Calculations on Ca₄Pt₃Bi₈ intermetallic (P4̄m2, #115) with r2SCAN+rVV10 yield a resistivity times mean free path along worst axis of 79.2 ×10⁻¹⁶ Ω m².